ordered Al<sub>0.5</sub>In<sub>0.5</sub> (Pmmn) by r2SCAN (remark: doubtful: it includes the strain energy of another functional's geometry) -> relative energy vs. Pmma ordering -53.19 meV per atom
Zr<sub>2</sub>NiSi (P-1) by PET-MAD-S 1.6 (machine-learned potential) -> relative energy vs. Pmma ordering -49.39 meV per atom
Sc<sub>2</sub>CoNiZn<sub>2</sub> (C2/m) by TPSS (remark: doubtful: it includes the strain energy of another functional's geometry) -> relative energy vs. Pmma ordering -5.903 meV per atom